Calculated properties

hydroxylated (1-102) surface of α-Al2O3 with OH coverages of 4.1 nm⁻² (terminal) and 4.1 nm⁻² (bridging), Cl atom (bonded to Al of the surface; accepting 2 H bonds from O) of reacted SiCl4 (split into Cl3Si (on O) and Cl (on Al)), adsorbed at an areal density of 0.82/nm²
functional: HSE06 ΔSCF on r2SCAN+rVV10 geometries
remark: its lab check passed, but had no case like this; other products may be lower
binding energy Eb of the chlorine 2p3/2 level with respect to the vacuum level of the surface without adsorbates (calibrated to one measured line): 203.90 eV

hydroxylated monoclinic ZrO2(001), with 7.5 bridging OH per nm², Cl atom (in CH3AlCl; bonded to Al, and to Zr of the surface; accepting an H bond from O) of the adsorbed product of the step O-H* + AlMe2Cl → O-AlMeCl* + CH4, coverage 0.93 per nm²
functional: r2SCAN ΔSCF on r2SCAN+rVV10 geometries
remark: its lab check passed, but had no case like this; the product may have lower forms
binding energy Eb of the chlorine 2p3/2 level with respect to the vacuum level of the surface without adsorbates (calibrated to one measured line): 203.41 eV

bare monoclinic HfO2(001), Cl atom (in AlCl2; bonded to Al, and to Hf of the surface) of reacted AlCl3 (split into AlCl2 (on Hf and O) and Cl (on Hf)), coverage 0.95 per nm²
functional: HSE06 ΔSCF on r2SCAN+rVV10 geometries
remark: its lab check passed, but had no case like this; the surface is metastable, as it has a lower form; other products may be lower
binding energy Eb of the chlorine 2p3/2 level with respect to the vacuum level of the surface without adsorbates (calibrated to one measured line): 204.39 eV

β-Si3N4(10-10) with 4.5 NH2 and 4.5 NH per nm², Cl atom (bonded to B; accepting 2 H bonds from N; one of 3 alike) of intact adsorbed BCl3, coverage 0.76 per nm²
functional: r2SCAN ΔSCF on r2SCAN+rVV10 geometries
remark: its lab check passed, but had no case like this
binding energy Eb of the chlorine 2p3/2 level with respect to the vacuum level of the surface without adsorbates (calibrated to one measured line): 203.62 eV